Task: estimate the DFT (r2SCAN) result for BaPtSi3 (I4mm).
Answer: energy of formation -0.6 eV/atom

Q: What does DFT (r2SCAN) give for Ga2H7Na (Pc)?
A: The energy of formation is 0.0 eV/atom.

Q: What does DFT (r2SCAN) give for Ba2GdUO6 (Fm-3m)?
A: The energy of formation is -3.5 eV/atom.

Task: estimate the DFT (r2SCAN) result for Ba2CsInO9Pa2 (Amm2).
Answer: energy of formation -3.2 eV/atom